According to HSEsol, rock-salt tin telluride in Fm3̄m (remark: of the electrons alone, at long wavelengths) has a refractive index of 7.28 and a birefringence of 0.000. In experiments on it, the refractive index is 6.5.
According to hybrid DFT (HSE06), layered LiO₂V has an energy of formation of -2.59 eV/atom.